First-principles data

PtSSe (P2$_1$/m, No. 11), freestanding sheet, 2-layer slab | DFT-PBE | electron affinity 4.48 eV
HfIn$_3$Sc$_3$MgO$_{12}$ (C2, No. 5) | hybrid DFT (HSE06) (remark: doubtful: it includes the strain energy of another functional's geometry) | energy of mixing from MgSc6HfO12 and MgIn6HfO12 in the C2 structure 1.128 meV/atom
NaAgO (I4/mmm), (110) surface, 6.6 Å film | PBE+D3 | ionization energy 3.81 eV
Ni$_2$ScLuSb$_2$ (R3m, No. 160), neutral vacant Lu site, 24-atom simulation cell, with respect to the elemental phases | MACE-MPA-0 (machine-learned potential) | formation energy 3.38 eV
ZrHf$_3$Sr$_2$Ba$_2$O$_{12}$ (P$\bar{1}$, No. 2) | DFT (r2SCAN) | volume 14.1 Å³ per atom
CdIn2, (001) film, about 8 Å thick ({111} on the underlying cubic axes), with Al for the outermost In | DFT-PBE | work function 4.49 eV
Sb2SSeTe (R3m), isolated sheet, thickness of 3 layers | PBEsol+D3 (remark: doubtful) | ionization energy 4.59 eV
manganese disulfide (Pa$\bar{3}$, No. 205), (001) surface, 5.4-Å-thick slab | DFT-PBEsol | mean distance to the nearest neighbour 2.212 Å | distance between the film's outermost nuclei 4.250 Å | shortest distance between two atoms 2.206 Å
MoLiC$_2$ (R$\bar{3}$m, No. 166), (11$\bar{2}$0) surface, 6.1-Å-thick slab | DFT (LDA) | computed band gap 0.00 eV
ordered W$_{0.25}$Mo$_{0.75}$Se$_2$ (P$\bar{6}$m2, No. 187), neutral vacant Se site (site 1 of 4), 36-atom host supercell | PBE+D3(BJ) | mean outward shift of the defect site's first shell of neighbours -0.078 Å | largest shift of a host atom 0.088 Å
ordered HgTe$_{0.75}$Se$_{0.25}$ (P$\bar{4}$3m, No. 215) | DFT (LDA) | formation energy -0.15 eV per atom
In$_2$GaBAlSb$_5$ (C2, No. 5) | PBEsol+D3 (remark: doubtful: it includes the strain energy of another functional's geometry) | energy of mixing from In2Ga2AlSb5 and In2B2AlSb5 in the C2221 structure -10.10 meV/atom
ordered CdS$_{0.5}$Se$_{0.5}$ (P3m1, No. 156), neutral Se antisite on the S site (site 2 of 2), 32-atom host supercell | DFT (r2SCAN) | computed widest gap near the Fermi level 1.181 eV | computed gap between filled and empty levels 1.181 eV
TiZrHf$_2$Si$_8$ (Pm, No. 6), neutral Zr antisite on the Hf site (site 2 of 2), 24-atom host supercell | DFT (LDA) | density of states within about 0.4 eV of the Fermi level 0.251 states/eV per atom
GeSiCSn (P3m1, No. 156) | PET-OMAD-S (machine-learned potential) | formation energy 0.36 eV per atom
ordered Hf$_{0.25}$Zr$_{0.75}$C (Cmmm, No. 65) | DFT (r2SCAN) | density of states within about 0.4 eV of the Fermi level 0.138 states/eV per atom
ordered GaSe$_{0.5}$S$_{0.5}$ (P3m1, No. 156), freestanding sheet, 1L | PET-OMAD-S+D3(BJ) (machine-learned potential) | cleavage energy 0.46 J/m²
hafnium silicate (I4$_1$md, No. 109) | DFT (r2SCAN) | highest zone-centre vibration of the computed cell 903.7 cm⁻¹
SnGe$_2$Se$_2$Te (P3m1, No. 156), (11$\bar{2}$0) surface, 6.2-Å-thick slab | HSEsol | computed smallest direct gap 1.308 eV
NbTaLi$_2$O$_6$ (R$\bar{3}$, No. 148) | HSE06@PBE | computed band gap 4.74 eV
PdNiSi2 (Pmc21) | DFT (LDA) | density of states within about 0.2 eV of the Fermi level 0.277 states/eV per atom
Nb$_2$ScLaO$_8$ (I$\bar{4}$, No. 82) | MACE-MPA-0 (machine-learned potential) | volume 13.0 Å³ per atom
Zn$_2$Cd$_3$MgO$_6$ (P3m1, No. 156), neutral vacant O site (site 4 of 6), 36-atom simulation cell, with respect to the elemental phases | DFT-PBEsol (remark: doubtful: it includes the strain energy of another functional's geometry) | formation energy 3.56 eV
TaLa$_2$AsO$_8$ (Cm, No. 8) | DFT (r2SCAN) (remark: doubtful: it includes the strain energy of another functional's geometry) | formation energy -2.99 eV per atom
α-AgGaO2 (R-3m), N substituting for O, 1 in 14 | DFT-PBEsol (remark: doubtful: the moment doesn't fit the electron count, so bands are partly filled on this k-mesh) | net spin moment of the cell 0.775 μB | largest spin moment on one atom 0.112 μB
Ta3TiGe2Si6 (C2) | DFT (r2SCAN) | formation energy -0.38 eV per atom
AlGa$_2$N$_3$ (P3m1, No. 156), O-for-N substitution (next to 4 Ga), x_O = 8.33% | DFT-PBEsol | lattice constant a 3.167 Å | lattice constant c 7.760 Å | mean distance from the doped site to its 4 nearest neighbours 2.003 Å | change in volume per atom 1.241 %
tetradymite-type Bi$_2$SeTe$_2$ (R$\bar{3}$m, No. 166), freestanding sheet, 3-layer slab | RPBE+D3(BJ) | electron affinity 4.55 eV
ordered InCl$_{0.5}$Br$_{0.5}$ (Amm2, No. 38), freestanding sheet, 1L | vdW-DF-cx (remark: doubtful) | ionization energy 4.90 eV
CuPt-ordered GaP$_{0.5}$As$_{0.5}$, (11$\bar{2}$0) surface, 7.8-Å-thick slab | HSE06@PBE | ionization energy 5.50 eV
ordered GeS$_{1.75}$Se$_{0.25}$ (R3m, No. 160), neutral vacant S site (site 2 of 3), 24-atom simulation cell, with respect to the elemental phases | DFT-PBE (remark: doubtful: it includes the strain energy of another functional's geometry) | formation energy 0.55 eV
Mg$_2$GeSiN$_4$ (P2$_1$, No. 4), C-for-N substitution (site 4 of 4), on 1 of 16 sublattice sites | DFT-PBEsol | net spin moment of the cell 0.999 μB | largest spin moment on one atom 0.342 μB